Relaxed structures from a DFT study of an adlayer of N(CH3)2 on Al/Cu-terminated θ-CuAl2(101)

They can include metastable forms and reference structures, such as a clean host or a free molecule. Learned potentials proposed many of the starting structures, and made any amorphous part.

A slab (Al48C2Cu24H6N), relaxed in rev-vdW-DF2 with the first 30 atoms held:
81
Lattice="12.0884 0 0 -3.0221 11.6434 0 0 0 25" pbc="T T F"
Al 3.979 2.763 6
Al 10.023 2.763 6
Al 0.957 6.644 6
Al 7.001 6.644 6
Al -2.065 10.525 6
Al 3.979 10.525 6
Cu 0 1.254 6.348
Cu 6.044 1.254 6.348
Cu 3.022 5.135 6.348
Cu 9.066 5.135 6.348
Cu 0 9.016 6.348
Cu 6.044 9.016 6.348
Al 0.957 3.626 6.696
Al 7.001 3.626 6.696
Al 3.979 7.507 6.696
Al 10.023 7.507 6.696
Al 0.957 11.388 6.696
Al 7.001 11.388 6.696
Al 2.065 1.235 7.896
Al 8.11 1.235 7.896
Al -0.957 5.116 7.896
Al 5.088 5.116 7.896
Al 2.065 8.997 7.896
Al 8.11 8.997 7.896
Cu 3.022 3.607 8.244
Cu 9.066 3.607 8.244
Cu 0 7.488 8.244
Cu 6.044 7.488 8.244
Cu 3.022 11.369 8.244
Cu 9.066 11.369 8.244
Al 5.041 2.073 8.579
Al 11.129 2.079 8.611
Al 2.058 5.978 8.59
Al 8.092 5.963 8.591
Al 5.07 9.835 8.592
Al -0.957 9.852 8.592
Al 0.962 3.614 9.72
Al 7.003 3.558 9.743
Al 4 7.442 9.764
Al 10.036 7.451 9.753
Al 0.963 11.335 9.816
Al 7.014 11.318 9.76
Cu 9.053 2.04 10.142
Cu -0.014 5.932 10.136
Cu 6.03 5.916 10.142
Cu 3.008 9.791 10.143
Cu 9.052 9.802 10.147
Cu 2.978 2.054 10.195
Al 0.988 0.479 10.49
Al 7.052 0.451 10.496
Al 3.964 4.371 10.524
Al 10.023 4.394 10.489
Al 0.996 8.23 10.488
Al 7.004 8.247 10.502
Al 5.112 1.995 11.506
Al -0.973 9.725 11.6
Al 11.069 2.009 11.651
Al 1.988 5.843 11.706
Al 8.061 5.88 11.656
Al 5.031 9.736 11.657
Cu 9.098 0.416 12.035
Cu -0.033 4.338 12.02
Cu 6.082 4.298 12.024
Cu 3.055 8.147 12.036
Cu 9.088 8.189 12.03
Cu 3.116 0.394 12.126
Al 7.727 2.514 12.34
Al 1.59 2.585 12.275
Al -1.361 6.416 12.348
Al 4.68 6.359 12.347
Al 7.668 10.232 12.341
Al 1.681 10.196 12.371
N 2.322 1.548 13.69
H 0.635 0.276 13.907
H 3.987 2.854 13.95
C 1.395 0.771 14.529
C 3.322 2.21 14.547
H 3.946 1.462 15.067
H -1.076 11.634 15.085
H 0.878 1.42 15.261
H 2.828 2.843 15.309

A slab (Al48C2Cu24H6N), relaxed in rev-vdW-DF2 with the first 30 atoms held:
81
Lattice="12.0884 0 0 -3.0221 11.6434 0 0 0 25" pbc="T T F"
Al 3.979 2.763 6
Al 10.023 2.763 6
Al 0.957 6.644 6
Al 7.001 6.644 6
Al -2.065 10.525 6
Al 3.979 10.525 6
Cu 0 1.254 6.348
Cu 6.044 1.254 6.348
Cu 3.022 5.135 6.348
Cu 9.066 5.135 6.348
Cu 0 9.016 6.348
Cu 6.044 9.016 6.348
Al 0.957 3.626 6.696
Al 7.001 3.626 6.696
Al 3.979 7.507 6.696
Al 10.023 7.507 6.696
Al 0.957 11.388 6.696
Al 7.001 11.388 6.696
Al 2.065 1.235 7.896
Al 8.11 1.235 7.896
Al -0.957 5.116 7.896
Al 5.088 5.116 7.896
Al 2.065 8.997 7.896
Al 8.11 8.997 7.896
Cu 3.022 3.607 8.244
Cu 9.066 3.607 8.244
Cu 0 7.488 8.244
Cu 6.044 7.488 8.244
Cu 3.022 11.369 8.244
Cu 9.066 11.369 8.244
Al 5.064 2.062 8.582
Al 11.113 2.091 8.582
Al 2.071 5.987 8.578
Al 8.076 5.958 8.595
Al -0.973 9.849 8.575
Al 5.064 9.849 8.558
Al 7.016 3.554 9.742
Al 10.025 7.446 9.748
Al 7.014 11.338 9.731
Al 0.971 3.559 9.75
Al 4.001 7.472 9.799
Al 0.963 11.312 9.756
Cu 3.004 2.012 10.145
Cu 9.057 2.044 10.134
Cu -0.043 5.922 10.125
Cu 9.071 9.801 10.141
Cu 6.02 5.932 10.19
Cu 3.007 9.804 10.169
Al 0.961 0.487 10.503
Al 6.999 0.522 10.485
Al 4.051 4.253 10.463
Al 10.015 4.374 10.503
Al 1.004 8.246 10.535
Al 7.035 8.242 10.512
Al 2.007 5.814 11.461
Al 5.125 9.859 11.47
Al -0.975 9.748 11.643
Al 5.035 1.941 11.691
Al 11.083 1.999 11.652
Al 8.06 5.862 11.671
Cu 3.017 0.42 12.047
Cu 9.112 0.448 12.023
Cu 6.098 4.233 12.005
Cu 0.01 4.295 12.016
Cu 9.096 8.184 12.029
Cu 3.112 8.259 12.114
Al 1.644 2.497 12.344
Al 4.58 6.157 12.273
Al -1.372 6.374 12.339
Al 1.681 10.337 12.346
Al 7.764 10.329 12.306
Al 7.732 2.494 12.354
N 4.067 7.281 13.72
H 5.95 8.276 13.74
H 2.264 6.253 14.202
C 5.147 7.987 14.434
C 3.073 6.807 14.7
H 4.762 8.901 14.919
H 5.585 7.336 15.214
H 2.625 7.664 15.232
H 3.545 6.139 15.445

A slab (Al48C4Cu24H12N2), relaxed in rev-vdW-DF2 with the first 30 atoms held:
90
Lattice="12.0884 0 0 -3.0221 11.6434 0 0 0 25" pbc="T T F"
Al 3.979 2.763 6
Al 10.023 2.763 6
Al 0.957 6.644 6
Al 7.001 6.644 6
Al -2.065 10.525 6
Al 3.979 10.525 6
Cu 0 1.254 6.348
Cu 6.044 1.254 6.348
Cu 3.022 5.135 6.348
Cu 9.066 5.135 6.348
Cu 0 9.016 6.348
Cu 6.044 9.016 6.348
Al 0.957 3.626 6.696
Al 7.001 3.626 6.696
Al 3.979 7.507 6.696
Al 10.023 7.507 6.696
Al 0.957 11.388 6.696
Al 7.001 11.388 6.696
Al 2.065 1.235 7.896
Al 8.11 1.235 7.896
Al -0.957 5.116 7.896
Al 5.088 5.116 7.896
Al 2.065 8.997 7.896
Al 8.11 8.997 7.896
Cu 3.022 3.607 8.244
Cu 9.066 3.607 8.244
Cu 0 7.488 8.244
Cu 6.044 7.488 8.244
Cu 3.022 11.369 8.244
Cu 9.066 11.369 8.244
Al 5.053 2.069 8.591
Al 11.097 2.068 8.591
Al 2.057 5.977 8.592
Al 8.102 5.977 8.591
Al -0.959 9.844 8.594
Al 5.085 9.844 8.594
Al 0.946 3.605 9.697
Al 6.99 3.605 9.698
Al 4.003 7.447 9.759
Al 10.047 7.447 9.759
Al 0.966 11.327 9.818
Al 7.009 11.327 9.818
Cu -0.015 5.925 10.13
Cu 6.03 5.925 10.13
Cu 3.005 9.791 10.145
Cu 9.049 9.791 10.145
Cu 2.984 2.055 10.186
Cu 9.028 2.055 10.186
Al 1.037 0.441 10.482
Al 7.081 0.441 10.483
Al 3.954 4.392 10.512
Al 9.998 4.393 10.511
Al 0.987 8.223 10.485
Al 7.031 8.223 10.485
Al 5.113 2.01 11.496
Al 11.159 2.011 11.494
Al -0.99 9.704 11.612
Al 5.054 9.705 11.612
Al 1.978 5.846 11.721
Al 8.022 5.845 11.721
Cu -0.021 4.331 12.01
Cu 6.023 4.331 12.01
Cu 3.051 8.149 12.034
Cu 9.095 8.149 12.034
Cu 3.121 0.394 12.125
Cu 9.167 0.395 12.125
Al 1.647 2.625 12.265
Al 7.689 2.623 12.265
Al -1.369 6.378 12.353
Al 4.675 6.378 12.353
Al 1.633 10.151 12.367
Al 7.676 10.15 12.366
N 2.328 1.559 13.689
N 8.377 1.563 13.689
H 0.594 0.346 13.866
H 6.653 0.337 13.877
H 4.032 2.805 13.988
H 10.074 2.821 13.977
C 1.364 0.805 14.505
C 7.42 0.806 14.511
C 3.331 2.183 14.568
C 9.38 2.196 14.563
H 7.942 0.007 15.068
H 3.917 1.41 15.098
H 9.973 1.43 15.093
H -1.144 11.641 15.057
H 0.861 1.463 15.24
H 6.913 1.465 15.242
H 2.846 2.83 15.323
H 8.893 2.843 15.317

A slab (Al48C4Cu24H12N2), relaxed in rev-vdW-DF2 with the first 30 atoms held:
90
Lattice="12.0884 0 0 -3.0221 11.6434 0 0 0 25" pbc="T T F"
Al 3.979 2.763 6
Al 10.023 2.763 6
Al 0.957 6.644 6
Al 7.001 6.644 6
Al -2.065 10.525 6
Al 3.979 10.525 6
Cu 0 1.254 6.348
Cu 6.044 1.254 6.348
Cu 3.022 5.135 6.348
Cu 9.066 5.135 6.348
Cu 0 9.016 6.348
Cu 6.044 9.016 6.348
Al 0.957 3.626 6.696
Al 7.001 3.626 6.696
Al 3.979 7.507 6.696
Al 10.023 7.507 6.696
Al 0.957 11.388 6.696
Al 7.001 11.388 6.696
Al 2.065 1.235 7.896
Al 8.11 1.235 7.896
Al -0.957 5.116 7.896
Al 5.088 5.116 7.896
Al 2.065 8.997 7.896
Al 8.11 8.997 7.896
Cu 3.022 3.607 8.244
Cu 9.066 3.607 8.244
Cu 0 7.488 8.244
Cu 6.044 7.488 8.244
Cu 3.022 11.369 8.244
Cu 9.066 11.369 8.244
Al 5.035 2.061 8.581
Al 11.142 2.084 8.611
Al 2.027 5.971 8.571
Al 8.105 5.96 8.606
Al 5.066 9.835 8.592
Al -0.951 9.865 8.588
Al 7.004 3.548 9.743
Al 3.99 7.437 9.749
Al 10.027 7.496 9.714
Al 0.957 3.628 9.767
Al 0.969 11.325 9.826
Al 7.017 11.319 9.756
Cu 9.048 2.036 10.139
Cu 6.033 5.915 10.134
Cu 3.005 9.787 10.138
Cu 9.05 9.805 10.136
Cu 2.976 2.039 10.192
Cu -0.051 5.951 10.187
Al 1.016 0.439 10.472
Al 7.044 0.443 10.491
Al 4.018 4.33 10.505
Al 10.037 4.378 10.479
Al 0.972 8.243 10.497
Al 6.998 8.262 10.488
Al 5.099 1.973 11.514
Al 2.078 5.863 11.513
Al 11.084 1.965 11.598
Al 8.039 5.894 11.657
Al -1.005 9.69 11.657
Al 5.024 9.739 11.665
Cu 9.092 0.414 12.031
Cu 6.091 4.288 12.025
Cu 3.074 8.147 12.029
Cu 9.036 8.217 12.023
Cu 3.119 0.362 12.136
Cu 0.036 4.31 12.088
Al 1.579 2.483 12.258
Al 7.685 2.463 12.334
Al 4.707 6.362 12.338
Al -1.445 6.467 12.28
Al 7.658 10.243 12.346
Al 1.669 10.161 12.377
N 2.306 1.503 13.713
N -0.713 5.431 13.7
H 0.639 0.206 13.932
H 9.686 4.163 13.917
H 3.938 2.849 13.96
H 0.961 6.725 13.954
C 10.457 4.645 14.537
C 1.395 0.712 14.552
C 3.29 2.192 14.562
C 0.295 6.082 14.551
H 3.934 1.463 15.085
H 11.009 3.854 15.075
H 0.92 5.328 15.065
H -1.066 11.583 15.108
H 0.868 1.353 15.286
H 2.783 2.816 15.323
H 9.95 5.286 15.283
H -0.189 6.713 15.32

A slab (Al48C4Cu24H12N2), relaxed in rev-vdW-DF2 with the first 30 atoms held:
90
Lattice="12.0884 0 0 -3.0221 11.6434 0 0 0 25" pbc="T T F"
Al 3.979 2.763 6
Al 10.023 2.763 6
Al 0.957 6.644 6
Al 7.001 6.644 6
Al -2.065 10.525 6
Al 3.979 10.525 6
Cu 0 1.254 6.348
Cu 6.044 1.254 6.348
Cu 3.022 5.135 6.348
Cu 9.066 5.135 6.348
Cu 0 9.016 6.348
Cu 6.044 9.016 6.348
Al 0.957 3.626 6.696
Al 7.001 3.626 6.696
Al 3.979 7.507 6.696
Al 10.023 7.507 6.696
Al 0.957 11.388 6.696
Al 7.001 11.388 6.696
Al 2.065 1.235 7.896
Al 8.11 1.235 7.896
Al -0.957 5.116 7.896
Al 5.088 5.116 7.896
Al 2.065 8.997 7.896
Al 8.11 8.997 7.896
Cu 3.022 3.607 8.244
Cu 9.066 3.607 8.244
Cu 0 7.488 8.244
Cu 6.044 7.488 8.244
Cu 3.022 11.369 8.244
Cu 9.066 11.369 8.244
Al 5.04 2.072 8.574
Al 11.13 2.086 8.606
Al 2.055 5.971 8.588
Al 8.099 5.964 8.586
Al -0.99 9.845 8.593
Al 5.087 9.833 8.619
Al 0.956 3.616 9.7
Al 7.006 3.558 9.734
Al 7.019 11.36 9.743
Al 3.995 7.437 9.767
Al 10.021 7.456 9.796
Al 0.95 11.334 9.813
Cu 9.058 2.043 10.137
Cu -0.02 5.93 10.129
Cu 6.016 5.912 10.139
Cu 2.997 9.793 10.145
Cu 2.981 2.042 10.181
Cu 9.02 9.817 10.207
Al 0.963 0.496 10.525
Al 7.068 0.458 10.482
Al 3.948 4.362 10.514
Al 10.054 4.367 10.464
Al 1.005 8.211 10.497
Al 7.007 8.24 10.479
Al 5.121 1.985 11.486
Al -0.942 9.749 11.519
Al 8.077 5.818 11.584
Al 11.069 2.001 11.703
Al 1.961 5.831 11.721
Al 5.016 9.757 11.664
Cu 9.08 0.447 12.041
Cu -0.037 4.313 12.011
Cu 6.074 4.292 12.014
Cu 3.053 8.147 12.041
Cu 9.101 8.11 12.084
Cu 3.102 0.413 12.16
Al 1.674 2.677 12.242
Al 7.735 2.535 12.339
Al 4.623 6.308 12.335
Al 7.633 10.288 12.324
Al -1.355 6.338 12.369
Al 1.683 10.209 12.378
N 2.405 1.713 13.703
N 8.278 9.135 13.709
H 4.185 2.884 13.839
H 6.474 8.011 13.782
H 0.586 0.688 14.072
H -1.967 10.106 14.11
C 3.477 2.345 14.489
C 7.27 8.364 14.454
C 1.425 1.13 14.629
C 9.327 9.564 14.642
H 7.738 7.481 14.926
H 4.043 1.586 15.057
H 9.788 8.685 15.127
H 1.897 0.344 15.244
H 3.057 3.077 15.206
H 6.803 8.978 15.247
H 1.016 1.901 15.31
H 8.918 10.222 15.433

A slab (Al48C6Cu24H18N3), relaxed in rev-vdW-DF2 with the first 30 atoms held:
99
Lattice="12.0884 0 0 -3.0221 11.6434 0 0 0 25" pbc="T T F"
Al 3.979 2.763 6
Al 10.023 2.763 6
Al 0.957 6.644 6
Al 7.001 6.644 6
Al -2.065 10.525 6
Al 3.979 10.525 6
Cu 0 1.254 6.348
Cu 6.044 1.254 6.348
Cu 3.022 5.135 6.348
Cu 9.066 5.135 6.348
Cu 0 9.016 6.348
Cu 6.044 9.016 6.348
Al 0.957 3.626 6.696
Al 7.001 3.626 6.696
Al 3.979 7.507 6.696
Al 10.023 7.507 6.696
Al 0.957 11.388 6.696
Al 7.001 11.388 6.696
Al 2.065 1.235 7.896
Al 8.11 1.235 7.896
Al -0.957 5.116 7.896
Al 5.088 5.116 7.896
Al 2.065 8.997 7.896
Al 8.11 8.997 7.896
Cu 3.022 3.607 8.244
Cu 9.066 3.607 8.244
Cu 0 7.488 8.244
Cu 6.044 7.488 8.244
Cu 3.022 11.369 8.244
Cu 9.066 11.369 8.244
Al 5.054 2.07 8.582
Al 11.098 2.078 8.58
Al 2.052 5.97 8.59
Al 8.108 5.979 8.585
Al -0.994 9.838 8.596
Al 5.104 9.842 8.623
Al 0.936 3.606 9.68
Al 6.99 3.602 9.689
Al 4 7.439 9.763
Al 10.03 7.448 9.808
Al 0.953 11.327 9.812
Al 7.018 11.377 9.792
Cu -0.02 5.926 10.124
Cu 6.019 5.916 10.128
Cu 2.994 9.79 10.142
Cu 2.995 2.045 10.168
Cu 9.032 2.064 10.183
Cu 9.019 9.805 10.207
Al 7.091 0.446 10.473
Al 1.027 0.46 10.51
Al 3.943 4.384 10.503
Al 10.031 4.379 10.48
Al 0.998 8.206 10.491
Al 7.036 8.207 10.466
Al 5.126 2.004 11.477
Al 11.177 2.019 11.506
Al -0.952 9.733 11.529
Al 8.045 5.788 11.648
Al 5.029 9.713 11.622
Al 1.954 5.838 11.736
Cu -0.018 4.313 12.003
Cu 6.021 4.325 12.004
Cu 3.046 8.147 12.039
Cu 9.142 0.427 12.108
Cu 9.108 8.084 12.098
Cu 3.114 0.42 12.157
Al 1.762 2.749 12.228
Al 7.7 2.639 12.268
Al 4.62 6.326 12.345
Al 7.627 10.208 12.305
Al -1.368 6.305 12.38
Al 1.642 10.169 12.37
N 8.374 1.573 13.698
N 2.419 1.737 13.697
N 8.275 9.114 13.73
H 6.486 7.973 13.82
H 6.635 0.366 13.871
H 4.239 2.831 13.902
H 0.561 0.76 13.993
H 10.089 2.8 13.998
H -1.999 10.143 14.106
C 7.409 0.818 14.51
C 3.484 2.326 14.525
C 7.283 8.337 14.485
C 1.388 1.182 14.584
C 9.381 2.186 14.578
C 9.313 9.587 14.651
H 7.761 7.461 14.962
H 7.919 0.004 15.057
H 9.957 1.408 15.112
H 3.991 1.544 15.118
H 1.814 0.384 15.218
H 0.971 1.964 15.249
H 3.068 3.078 15.224
H 9.803 8.731 15.151
H 6.91 1.473 15.251
H 8.902 2.839 15.332
H 6.813 8.95 15.279
H 8.889 10.248 15.433

A slab (Al48C6Cu24H18N3), relaxed in rev-vdW-DF2 with the first 30 atoms held:
99
Lattice="12.0884 0 0 -3.0221 11.6434 0 0 0 25" pbc="T T F"
Al 3.979 2.763 6
Al 10.023 2.763 6
Al 0.957 6.644 6
Al 7.001 6.644 6
Al -2.065 10.525 6
Al 3.979 10.525 6
Cu 0 1.254 6.348
Cu 6.044 1.254 6.348
Cu 3.022 5.135 6.348
Cu 9.066 5.135 6.348
Cu 0 9.016 6.348
Cu 6.044 9.016 6.348
Al 0.957 3.626 6.696
Al 7.001 3.626 6.696
Al 3.979 7.507 6.696
Al 10.023 7.507 6.696
Al 0.957 11.388 6.696
Al 7.001 11.388 6.696
Al 2.065 1.235 7.896
Al 8.11 1.235 7.896
Al -0.957 5.116 7.896
Al 5.088 5.116 7.896
Al 2.065 8.997 7.896
Al 8.11 8.997 7.896
Cu 3.022 3.607 8.244
Cu 9.066 3.607 8.244
Cu 0 7.488 8.244
Cu 6.044 7.488 8.244
Cu 3.022 11.369 8.244
Cu 9.066 11.369 8.244
Al 5.033 2.062 8.574
Al 11.14 2.091 8.605
Al 2.023 5.965 8.572
Al 8.109 5.961 8.599
Al 5.079 9.832 8.611
Al -0.983 9.863 8.585
Al 7.01 3.545 9.736
Al 0.947 3.627 9.74
Al 10.008 7.513 9.742
Al 7.013 11.359 9.733
Al 3.987 7.434 9.751
Al 0.958 11.328 9.819
Cu 9.055 2.034 10.137
Cu 6.017 5.91 10.129
Cu 2.999 9.791 10.139
Cu 2.979 2.032 10.177
Cu -0.057 5.948 10.178
Cu 9.013 9.83 10.2
Al 7.066 0.447 10.475
Al 0.988 0.474 10.499
Al 4.005 4.322 10.494
Al 10.067 4.338 10.457
Al 0.992 8.224 10.501
Al 6.99 8.26 10.471
Al 5.11 1.962 11.489
Al 2.055 5.843 11.524
Al -0.956 9.737 11.538
Al 8.052 5.828 11.577
Al 11.084 1.958 11.657
Al 5.011 9.764 11.673
Cu 9.077 0.441 12.042
Cu 6.084 4.28 12.011
Cu 3.073 8.145 12.031
Cu 0.019 4.299 12.085
Cu 9.042 8.146 12.051
Cu 3.114 0.39 12.165
Al 1.653 2.578 12.224
Al -1.451 6.393 12.245
Al 7.684 2.473 12.339
Al 4.649 6.306 12.327
Al 7.631 10.302 12.329
Al 1.684 10.183 12.38
N 2.397 1.685 13.72
N -0.742 5.415 13.713
N 8.265 9.142 13.719
H 4.144 2.904 13.834
H 6.433 8.068 13.792
H 9.662 4.145 13.932
H 0.922 6.722 13.957
H 0.591 0.648 14.101
H -1.958 10.069 14.12
C 3.454 2.353 14.493
C 10.431 4.631 14.55
C 7.251 8.377 14.458
C 0.261 6.077 14.558
C 9.327 9.537 14.649
C 1.435 1.087 14.651
H 7.7 7.466 14.896
H 4.045 1.616 15.066
H 10.984 3.841 15.092
H 0.891 5.331 15.077
H 9.772 8.643 15.124
H 3.019 3.081 15.205
H 1.917 0.295 15.254
H 1.031 1.848 15.348
H 9.923 5.271 15.297
H -0.226 6.71 15.325
H 6.815 8.981 15.277
H 8.936 10.193 15.452

A slab (Al48C6Cu24H18N3), relaxed in rev-vdW-DF2 with the first 30 atoms held:
99
Lattice="12.0884 0 0 -3.0221 11.6434 0 0 0 25" pbc="T T F"
Al 3.979 2.763 6
Al 10.023 2.763 6
Al 0.957 6.644 6
Al 7.001 6.644 6
Al -2.065 10.525 6
Al 3.979 10.525 6
Cu 0 1.254 6.348
Cu 6.044 1.254 6.348
Cu 3.022 5.135 6.348
Cu 9.066 5.135 6.348
Cu 0 9.016 6.348
Cu 6.044 9.016 6.348
Al 0.957 3.626 6.696
Al 7.001 3.626 6.696
Al 3.979 7.507 6.696
Al 10.023 7.507 6.696
Al 0.957 11.388 6.696
Al 7.001 11.388 6.696
Al 2.065 1.235 7.896
Al 8.11 1.235 7.896
Al -0.957 5.116 7.896
Al 5.088 5.116 7.896
Al 2.065 8.997 7.896
Al 8.11 8.997 7.896
Cu 3.022 3.607 8.244
Cu 9.066 3.607 8.244
Cu 0 7.488 8.244
Cu 6.044 7.488 8.244
Cu 3.022 11.369 8.244
Cu 9.066 11.369 8.244
Al 5.041 2.045 8.584
Al 11.092 2.075 8.579
Al 2.073 5.997 8.582
Al 8.085 5.975 8.594
Al -0.96 9.845 8.581
Al 5.071 9.851 8.559
Al 0.944 3.602 9.687
Al 6.988 3.594 9.682
Al 10.037 7.445 9.753
Al 4.007 7.474 9.799
Al 0.958 11.313 9.815
Al 7.015 11.338 9.781
Cu -0.047 5.924 10.112
Cu 9.067 9.785 10.135
Cu 2.974 2.028 10.187
Cu 9.029 2.059 10.175
Cu 6.018 5.934 10.168
Cu 2.999 9.794 10.173
Al 1.031 0.431 10.482
Al 7.064 0.476 10.454
Al 4.007 4.283 10.469
Al 9.972 4.399 10.512
Al 1.016 8.215 10.514
Al 7.054 8.213 10.495
Al 5.133 9.82 11.446
Al 5.103 1.959 11.524
Al 11.148 2.012 11.485
Al 1.961 5.782 11.526
Al -0.979 9.695 11.621
Al 8.007 5.834 11.755
Cu -0.04 4.321 11.998
Cu 6.051 4.261 11.979
Cu 9.095 8.146 12.036
Cu 3.087 0.392 12.139
Cu 9.188 0.413 12.103
Cu 3.116 8.227 12.119
Al 1.617 2.604 12.258
Al 7.71 2.598 12.268
Al 4.578 6.161 12.279
Al 7.744 10.209 12.324
Al -1.39 6.354 12.356
Al 1.628 10.198 12.362
N 8.393 1.538 13.695
N 2.3 1.571 13.705
N 4.067 7.274 13.739
H 5.934 8.294 13.755
H 6.688 0.286 13.863
H 0.566 0.362 13.899
H 4.008 2.814 13.981
H 10.079 2.806 13.994
H 2.278 6.221 14.225
C 1.34 0.825 14.53
C 7.447 0.76 14.505
C 5.138 7.99 14.451
C 3.306 2.202 14.572
C 9.391 2.169 14.574
C 3.085 6.783 14.721
H 4.741 8.896 14.943
H 1.854 0.022 15.088
H 3.893 1.435 15.111
H 9.991 1.4 15.095
H 4.957 11.606 15.057
H 6.926 1.403 15.242
H 5.592 7.342 15.224
H 0.839 1.49 15.261
H 8.899 2.803 15.336
H 2.824 2.86 15.322
H 2.627 7.631 15.26
H 3.57 6.118 15.461

A slab (Al48C6Cu24H18N3), relaxed in rev-vdW-DF2 with the first 30 atoms held:
99
Lattice="12.0884 0 0 -3.0221 11.6434 0 0 0 25" pbc="T T F"
Al 3.979 2.763 6
Al 10.023 2.763 6
Al 0.957 6.644 6
Al 7.001 6.644 6
Al -2.065 10.525 6
Al 3.979 10.525 6
Cu 0 1.254 6.348
Cu 6.044 1.254 6.348
Cu 3.022 5.135 6.348
Cu 9.066 5.135 6.348
Cu 0 9.016 6.348
Cu 6.044 9.016 6.348
Al 0.957 3.626 6.696
Al 7.001 3.626 6.696
Al 3.979 7.507 6.696
Al 10.023 7.507 6.696
Al 0.957 11.388 6.696
Al 7.001 11.388 6.696
Al 2.065 1.235 7.896
Al 8.11 1.235 7.896
Al -0.957 5.116 7.896
Al 5.088 5.116 7.896
Al 2.065 8.997 7.896
Al 8.11 8.997 7.896
Cu 3.022 3.607 8.244
Cu 9.066 3.607 8.244
Cu 0 7.488 8.244
Cu 6.044 7.488 8.244
Cu 3.022 11.369 8.244
Cu 9.066 11.369 8.244
Al 5.059 2.08 8.595
Al 11.071 2.055 8.573
Al 2.044 5.979 8.589
Al 8.091 5.966 8.61
Al -0.962 9.842 8.596
Al 5.092 9.85 8.588
Al 0.935 3.597 9.601
Al 6.981 3.611 9.708
Al 3.997 7.449 9.747
Al 10.015 7.46 9.729
Al 0.953 11.348 9.772
Al 7.012 11.322 9.814
Cu 3.018 9.796 10.114
Cu 9.058 9.791 10.14
Cu 2.986 2.071 10.185
Cu 9.01 2.051 10.175
Cu 6 5.932 10.151
Cu 0.002 5.96 10.204
Al 1.046 0.438 10.474
Al 7.075 0.449 10.485
Al 9.943 4.431 10.532
Al 1.018 8.24 10.487
Al 7.066 8.222 10.491
Al 3.827 4.448 10.558
Al 11.148 1.944 11.463
Al 5.114 2.021 11.489
Al 5.083 9.71 11.61
Al -0.986 9.751 11.645
Cu -0.042 4.206 11.819
Al 8.049 5.888 11.763
Cu 5.98 4.352 12.019
Cu 3.079 8.201 12.01
Cu 3.105 0.411 12.119
Cu 9.155 0.399 12.128
Cu 9.114 8.163 12.052
Al 1.703 2.669 12.241
Al 7.701 2.671 12.247
Al 1.752 6.004 12.267
Al -0.901 6.978 12.336
Al 1.784 10.338 12.271
Al 4.597 6.378 12.388
Al 7.704 10.174 12.377
N 2.329 1.598 13.689
N 8.378 1.609 13.682
N 0.407 6.556 13.78
H 0.562 0.433 13.856
H 6.626 0.43 13.894
H 10.118 2.798 13.939
H 4.062 2.799 13.997
H -0.43 4.603 14.03
H 1.21 8.499 14.097
C 1.342 0.871 14.498
C 7.407 0.888 14.519
C 9.399 2.222 14.543
C 3.344 2.192 14.573
C -0.076 5.451 14.643
C 0.791 7.666 14.677
H 1.83 0.049 15.054
H 7.912 0.083 15.083
H 3.908 1.404 15.104
H 9.961 1.445 15.094
H 0.853 1.541 15.233
H 6.918 1.569 15.243
H -0.082 8.032 15.246
H 2.873 2.849 15.33
H 8.939 2.908 15.281
H 0.741 5.08 15.289
H -0.91 5.79 15.284
H 1.563 7.329 15.392

A slab (Al48C8Cu24H24N4), relaxed in rev-vdW-DF2 with the first 30 atoms held:
108
Lattice="12.0884 0 0 -3.0221 11.6434 0 0 0 25" pbc="T T F"
Al 3.979 2.763 6
Al 10.023 2.763 6
Al 0.957 6.644 6
Al 7.001 6.644 6
Al -2.065 10.525 6
Al 3.979 10.525 6
Cu 0 1.254 6.348
Cu 6.044 1.254 6.348
Cu 3.022 5.135 6.348
Cu 9.066 5.135 6.348
Cu 0 9.016 6.348
Cu 6.044 9.016 6.348
Al 0.957 3.626 6.696
Al 7.001 3.626 6.696
Al 3.979 7.507 6.696
Al 10.023 7.507 6.696
Al 0.957 11.388 6.696
Al 7.001 11.388 6.696
Al 2.065 1.235 7.896
Al 8.11 1.235 7.896
Al -0.957 5.116 7.896
Al 5.088 5.116 7.896
Al 2.065 8.997 7.896
Al 8.11 8.997 7.896
Cu 3.022 3.607 8.244
Cu 9.066 3.607 8.244
Cu 0 7.488 8.244
Cu 6.044 7.488 8.244
Cu 3.022 11.369 8.244
Cu 9.066 11.369 8.244
Al 5.053 2.081 8.574
Al 11.098 2.081 8.574
Al 2.058 5.974 8.584
Al 8.102 5.974 8.584
Al -0.978 9.835 8.62
Al 5.067 9.835 8.62
Al 0.938 3.607 9.674
Al 6.982 3.607 9.674
Al 3.982 7.444 9.811
Al 10.026 7.444 9.811
Al 0.957 11.374 9.779
Al 7.001 11.374 9.779
Cu -0.035 5.921 10.125
Cu 6.009 5.921 10.125
Cu 2.993 2.054 10.168
Cu 9.037 2.053 10.168
Cu 2.966 9.806 10.203
Cu 9.01 9.806 10.203
Al 1.031 0.465 10.498
Al 7.075 0.465 10.498
Al 3.972 4.369 10.473
Al 10.016 4.369 10.473
Al 1.004 8.195 10.47
Al 7.048 8.195 10.47
Al 5.135 2.009 11.493
Al 11.179 2.009 11.493
Al -0.966 9.742 11.531
Al 5.079 9.742 11.531
Al 1.972 5.782 11.66
Al 8.017 5.782 11.659
Cu -0.027 4.306 11.995
Cu 6.018 4.306 11.995
Cu 3.09 0.451 12.138
Cu 9.134 0.451 12.138
Cu 3.054 8.085 12.099
Cu 9.098 8.085 12.099
Al 1.745 2.74 12.232
Al 7.79 2.74 12.232
Al 1.615 10.249 12.312
Al 7.66 10.249 12.312
Al -1.437 6.247 12.376
Al 4.608 6.247 12.376
N 2.4 1.73 13.706
N 8.445 1.731 13.706
N 2.218 9.119 13.734
N 8.262 9.118 13.734
H 0.392 8.034 13.782
H 6.435 8.035 13.781
H 4.211 2.835 13.926
H 10.256 2.836 13.925
H 0.564 0.71 13.983
H 6.608 0.712 13.984
H -1.981 10.073 14.153
H 4.063 10.075 14.152
C 3.458 2.318 14.541
C 9.503 2.319 14.541
C 1.19 8.365 14.463
C 7.233 8.365 14.463
C 1.378 1.146 14.581
C 7.423 1.148 14.582
C 3.256 9.544 14.677
C 9.299 9.542 14.677
H 1.631 7.468 14.935
H 7.673 7.467 14.934
H 3.97 1.533 15.128
H 10.015 1.534 15.128
H 1.819 0.352 15.211
H 7.864 0.354 15.212
H 3.035 3.058 15.249
H 9.081 3.06 15.248
H 3.701 8.665 15.178
H 9.744 8.662 15.178
H 0.941 1.913 15.252
H 6.987 1.915 15.252
H 0.73 8.985 15.259
H 6.773 8.984 15.259
H 2.843 10.214 15.458
H 8.886 10.212 15.459
